MACE-MPA-0 (machine-learned potential) run on PbGeTe6 [P4/mmm], biaxially strained by +2.4% in the (110) plane, cell otherwise fixed finished: ΔE vs. the undeformed cell = 10.15 meV atom⁻¹, mean in-plane normal stress in the tension-positive convention = 2.016 GPa
PET-OMat-S (machine-learned potential) run on U3Si [I4/mcm], +2.4% biaxial strain in the (100) plane, other dimensions held finished: ΔE vs. the undeformed cell = 21.38 meV atom⁻¹, mean in-plane normal stress in the tension-positive convention = 6.924 GPa
MACE-MPA-0 (machine-learned potential) run on RuIr8 [I4/mmm], +3% uniaxial strain along [100], other dimensions held finished: ΔE vs. the undeformed cell = 26.91 meV atom⁻¹, applied uniaxial stress (σ > 0 for tension) = 18.70 GPa
PET-OMat-S (machine-learned potential) run on Fe-Pd-Ni compound Fe3PdNi12 [P4/mmm], sheared by +3% between the [001] and [110] axes finished: ΔE vs. the undeformed cell = 3.930 meV atom⁻¹, stress in shear = 3.735 GPa
MACE-MPA-0 (machine-learned potential) run on Zr3AlN [Cmcm], +3% uniaxial strain along [001], other dimensions held finished: ΔE vs. the undeformed cell = 11.16 meV atom⁻¹, applied uniaxial stress (σ > 0 for tension) = 6.599 GPa
Stillinger-Weber (force field) run on Cd6S2Se3Te [Pm], uniaxial [001] strain of +0.8% finished: ΔE vs. the undeformed cell = 0.506 meV atom⁻¹, applied uniaxial stress (σ > 0 for tension) = 0.717 GPa
r2SCAN+rVV10 run on GeAs4STe6 [P-3m1], biaxially strained by +1.5% in the (0001) plane, cell otherwise fixed finished: ΔE vs. the undeformed cell = 4.528 meV atom⁻¹, mean in-plane normal stress in the tension-positive convention = 1.774 GPa
MACE-MPA-0 (machine-learned potential) run on Fe-Ni compound Fe3Ni2 [P4/mmm], uniaxial [100] strain of +1.6% finished: ΔE vs. the undeformed cell = 2.042 meV atom⁻¹, applied uniaxial stress (σ > 0 for tension) = 3.467 GPa